Calculated properties

Calculations on the reaction SiH3Cl* → SiH3* + Cl* on Si-terminated MnP-type RhSi(011) (axes b < a < c) precovered with 8.8 Cl per nm² (in-plane cell area 1.58 nm²) with RPBE//rev-vdW-DF2 yield a transition-state energy relative to the separately adsorbed products of 1.71 eV and an energy of the activated complex relative to the reactant in the gas phase of 2.88 eV. With r²SCAN+rVV10, we obtain for an isolated Co atom on a graphene sheet under 3% in-plane biaxial tensile strain a closest C separation at the energetically most favourable adsorption site of 2.10 Å, a height h at the preferred adsorption site, above the top atom of the clean surface of 1.46 Å, a Bader charge at the lowest-energy site of 0.70 e and a size of the adatom's Hirshfeld spin moment at its lowest-energy binding site of 1.51 Bohr magnetons. With harmonic transition-state theory on optB88-vdW//rev-vdW-DF2, we obtain for the reaction Ni(iPr-dad)2* → Ni(iPr-dad)* + iPr-dad* on Ni/Si-terminated NiSi(111) precovered with 3.9 Cl per nm² (1.54 nm² cell, iPr-dad: 1,4-diisopropyl-1,4-diazabutadiene) (remark: the same calculation in rev-vdW-DF2 missed its lab check on clean surfaces' barriers; the search may have missed a lower arrangement of the layer; may be too fast, as any rise to the separated fragments isn't counted) a log10 of the reactive sticking probability at 300 °C, assuming no blocking by the layer of -5.1. Calculations on hydrolysis of the Si–N bond in the silicon nitride cluster model SiF₃-N(SiH₃)₂ by water in aqueous solution (in neat water with 2 additional explicit waters, associative route) with r²SCAN-D4/SMD//B3LYP-D4 (remark: this method missed its lab check; ωB97M-V's Si-N barriers are far below those from measured etch rates) yield a Gibbs free energy barrier at 25 °C (largest rise from the reactants or any preceding minimum) of 36.7 kJ mol⁻¹ and a log10 of the pseudo-first-order Eyring rate constant per bond in s⁻¹ at 25 °C in pure water of 6.4. Calculations on gaseous AsMe2Ph (name: dimethyl(phenyl)arsine) with binary-encounter-Bethe (BEB) theory on G0W0 levels//ωB97X-D3(BJ) (remark: not checked against measurements) yield a kiz (Maxwellian, Te = 2 eV) of 9.8e-16 m³/s, a kiz (Maxwellian, Te = 3 eV) of 6.8e-15 m³/s, a kiz (Maxwellian, Te = 5 eV) of 4e-14 m³/s and a kiz (Maxwellian, Te = 10 eV) of 1.9e-13 m³/s. With rev-vdW-DF2, we obtain for the reaction 3 Zr(CH3O)(MeCp)2(CH3)(g) + 2 SiCl4(g) → ZrSi2(s) + 2 ZrCl4(g) + 6 cyclo[C(CH2)CHCHCHCH](g) + 3/2 C2H2(g) + 3 CO(g) + 21/2 H2(g) (remark: this method missed its lab check, putting depositions too far uphill) a reaction energy without zero-point or thermal corrections of 21.37 eV, a free energy of reaction, ΔGr, at 200 °C and a partial pressure of 1 bar for each gas of 6.56 eV, a free energy of reaction, ΔGr, at 300 °C and a partial pressure of 1 bar for each gas of 4.05 eV and a free energy of reaction, ΔGr, at 400 °C and a partial pressure of 1 bar for each gas of 1.52 eV. With ωB97M-V/SMD//B3LYP-D4 with no outer waters, we obtain for [Cr(C₂H₅O₇P₂)(H₂O)₄] (solvent: water) (octahedral, quartet, ligand bound by 2 phosphoryl O, protonated at alcohol O and phosphoryl O; ligand, in any protonation state: 1-hydroxyethane-1,1-diphosphonate) an E_HOMO of -9.688 eV, a LUMO energy level (E_LUMO, potentially a diffuse state) of 0.453 eV, a continuum solvation energy of -312.0 kJ mol⁻¹ and a dipole magnitude of 23.74 D. Calculations on Si2Cl6 adsorbed on bare In0.5Ga0.5As(110) (coverage 0.69 per nm², reacted: split into Si2Cl5 (on As) and Cl (on Ga), 1 Si-Cl bond opened) with RPBE-D3//r²SCAN+rVV10 (remark: the same calculation in r2SCAN+rVV10 missed its lab check; the alloy is an ordered stand-in; other products may be lower) yield a reactive chemisorption energy, gas-phase reference (negative = exothermic) of -1.26 eV. With DFT-r2SCAN, we obtain for an In atom (bonded to 6 O; 2.42 Å from the defect) at interstitial H (charge -1; as a hydroxyl; nearest metals In at 2.4 Å, Ga at 2.5 Å, In at 2.8 Å, In at 2.8 Å and In at 3.2 Å) in amorphous In-Ga-Zn oxide (In:Ga:Zn = 2:1:1) (remark: not checked against measurements; a learned potential made the glass; it may ionize in a larger cell; metals trap two of the electrons, and in HSE06 such forms are almost never as stable as charge +1; includes a lasting rearrangement of the glass; without the cell's charged background, about 0.2 eV higher per unit of positive charge; with the core hole its sign may differ) an In 1s BE shift (initial state only) vs. mean In BE of the defect-free film of 0.13 eV and an initial-state In 1s core-level binding energy shift relative to the same atom in the defect-free structure of -0.17 eV. With DFT-r2SCAN, we obtain for Ta-site Li in amorphous Ni₅₀Ta₅₀ (sample mean, one value per site) (remark: a learned potential made the glass) a net Bader charge of Li of 0.82 e, an atomic volume of Li from Bader analysis of 2.9 Å3, an on-site magnetic moment of Li of 0 Bohr magnetons and a d_min(Li–X), X = any neighbouring atom of 2.39 Å. Calculations on H at an interstitial site complexed with a vanadium substitutional on Si in 4H-silicon carbide [P6₃mc] (energetically preferred configuration in each charge state) with DFT-HSE06 (remark: not checked against measurements) yield a relaxation volume for q = +1, EF at the VBM of 7.1 Å3, a V_rel (q = +1, EF = CBM) of 7.5 Å3, a ∂E^f/∂ε_biax, (001) plane, tensile ε > 0, q = +1, EF = VBM of -261 meV/%, a strain derivative of the defect formation energy for uniaxial stress along [100] (tensile strain positive), charge state +1, EF at the VBM, minimum over defect orientations of -108 meV/% and a maximum strain derivative of the defect formation energy over orientations, uniaxial tension along [100], charge state +1, Fermi level at the VBM of -101 meV/%. With B3LYP-D4/C-PCM, we obtain for the two-HF aqueous cleavage of the Si-N bond in the SiO_xN_y model cluster Si(OSiH₃)₂(NH₂)-NHSiH₃ (1 M pre-complexed etchant, +3 explicit H2O, associative route) (remark: this method missed its lab check; probably overstates the barrier, as another protonated group would leave first; rough, as its top isn't a saddle; ωB97M-V's Si-N barriers are far below those from measured etch rates) a Gibbs free energy at 25 °C of the upper point relative to the lower point (points taken from the ωB97M-V barrier) of 3.1 kJ mol⁻¹. Calculations on a surface O atom (bonded to 2 H and Al; donating 2 H bonds to O; level with the adsorbate-free surface's top heavy atom) beside reacted H2S (split into SH (on Al) and H (on O)) on Al₂O₃(1-102) (α phase, hydroxylated, terminal OH: 4.1 nm⁻², bridging OH: 4.1 nm⁻²) (adsorbed at an areal density of 0.82/nm²) with r²SCAN on r²SCAN+rVV10 geometries (remark: other products may be lower) yield a Bader atomic charge q(O) in the electronic ground state of -1.47 e and a Bader charge on O in the core-hole state, including the charge of the hole of -0.95 e. Calculations on HBr + AlCl₂(AsH₂)(H₂O) → AsH₃ + AlBrCl₂(H₂O) (in water) (undissociated solutes at 1 mol L⁻¹ in pure water, no explicit solvent molecules) with r²SCAN-D4/SMD//B3LYP-D4 (remark: checked against only a few measurements) yield a ΔrG(25 °C) of -105.9 kJ mol⁻¹. Calculations on Al(C₂H₅)₃(a) → Al(C₂H₅)₂(a) + C₂H₅(a) on Al-terminated Al₃Ta(110) with 5.0 adsorbed C₂H₅ per nm² (in-plane cell area 1.4 nm²) with harmonic transition-state theory on r²SCAN+rVV10//rev-vdW-DF2 (remark: the same calculation in rev-vdW-DF2 missed its lab check on clean surfaces' barriers; the layer rearranges into a higher form than its reference, and a lower one may exist; no saddle, and the path may rise further; may be too fast, as any rise to the separated fragments isn't counted) yield a log10 of the reactive sticking probability at 300 °C, assuming no blocking by the layer of -18.6. Calculations on an O atom (bonded to 2 In and 1 Zn; 2.78 Å from the defect) at an O vacancy (charge +2; the missing O was bonded to 2 Ga and 2 Zn; nearest metals Ga at 2.1 Å, Zn at 2.2 Å, Zn at 2.5 Å, Ga at 2.6 Å and Ga at 3.4 Å) in amorphous In-Ga-Zn oxide (In:Ga:Zn = 1:2:1) with DFT-r2SCAN (remark: not checked against measurements; a learned potential made the glass; without the cell's charged background, about 0.2 eV higher per unit of positive charge; with the core hole its sign may differ) yield an O 1s BE shift (initial state only) vs. mean O BE of the defect-free film of -0.14 eV and an initial-state O 1s core-level binding energy shift relative to the same atom in the defect-free structure of 0.29 eV. With HSE06 + a hydrogenic model with r²SCAN's band mass, we obtain for Y on Zn's site in MgZn7Se8 [F-43m] (an ordered alloy, on the 4b site with 4 Se neighbours at a mean 2.47 Å) (remark: the host's gap may be too narrow; this method missed its lab check) a transition level ε(+1/0) measured from the VBM of 2.47 eV and a transition level ε(+1/0) measured down from the CBM of 0.02 eV. With PBE0-D3(BJ)/SMD//B3LYP-D4, we obtain for Zr-O bond scission by aqueous HF₂⁻ in ZrF₃-OSi(OH)₃ (a model cluster for Zr silicate) (microsolvated by 3 extra waters, 1 mol/L etchant, metal binds the entering ligand first) (remark: this method missed its lab check; the change with temperature is unreliable; the metal has fewer neighbors than in many solids, so may react far more easily than its film; the metal may hold too few waters; ωB97M-V's barriers on metals are below measured ones; forms with a further bridge, which can be much lower, were left out) a log10 of the Eyring rate constant per bond (s⁻¹) at 80 °C and 1 M etchant of 6.1. With ωB97X-D3(BJ), we obtain for gaseous As(SMe)3 (name: tris(methanethiolato)arsine) a ZPE of 3.244 eV. With DFT-r2SCAN, we obtain for the recoil ejection of H from the surface of Si(100)-(2×1) with 0.5 ML OH and 0.5 ML H, one of each on every dimer, OH on the same side of every dimer in the row (1.18 nm² slab at 0 K, H launched along the outward normal from 0.64 Å below the top atom, 1 bond to substrate Si) a bond length d_H–Si to the substrate before the impulse of 1.49 Å and a net atomic charge from Bader analysis of the H atom about to be kicked of -0.61 e. With r²SCAN+rVV10, we obtain for one He atom in amorphous GeO2 (at one cell's lowest site, centred 3.1 Å from the nearest atom of the undisturbed glass, closest contact He to O 3.09 Å) (remark: not checked against measurements; a learned potential made the glass) a solution energy E_sol (gas-phase reference, negative = bound) of -0.03 eV and a change in zero-point energy on dissolution of 0.01 eV. Calculations on the elementary step SiH₄* + I* → SiH₃* + HI* on HfSi(210) with Si termination (b < c < a setting) with optB88-vdW//rev-vdW-DF2 (remark: not checked against measurements) yield a reaction energy E_rxn, non-interacting separate adsorbates of 1.38 eV. Calculations on the band of the scissor of SiH2 bonded to N and O (one mode per cell) at the reacting site before the step O-SiH2(NHtBu)* + H2O → O-SiH2(OH)* + tBuNH2 (earlier: SiH2(NHtBu)2 binds at O-H and loses NHtBu as tBuNH2) on amorphous InGaZnO₄ with a surface OH density of 6.9 nm⁻² (in-plane cell area of 1.2 nm²) with r²SCAN+rVV10 (remark: such values missed their lab check in r2SCAN+rVV10; one small patch, and a learned potential made the glass) yield a band position (harmonic approximation) of 955 cm⁻¹ and a harmonic wavenumber after deuteration (H → D) of 702 cm⁻¹. Calculations on the reaction RuCp2* + O* → Ru(cyclo[CCHCHCHCH])(Cp)* + OH* on Ru(10-15) precovered with 8.9 O per nm² (in-plane cell area 1.69 nm²) with harmonic transition-state theory on RPBE//rev-vdW-DF2 (remark: the layer rearranges into a higher form than its reference, and a lower one may exist; an adsorbate's ring lies on the surface, and has nearly left its metal; the layer rearranges into a lower form than its reference; the layer has a lower arrangement that the search missed; the barrier may be far too high, as the path may not begin at the reactant's lowest pose; the search may have missed a lower arrangement of the layer; may be too fast, as any rise to the separated fragments isn't counted) yield a log10 of the site-normalized forward rate constant in s⁻¹ at unit coverages, 200 °C of 2.2, a log10 of the site-normalized forward rate constant in s⁻¹ at unit coverages, 300 °C of 4.0 and a log10 of the site-normalized forward rate constant in s⁻¹ at unit coverages, 400 °C of 5.3.